First-principles data

At the GGA-PBEsol level, InGa2AlO6 (Cm) (remark: doubtful: the cell and its end members may not have kept one structure) shows a ΔE_mix vs. Cm Ga3AlO6 and Cm In3AlO6 of -8.429 meV/atom.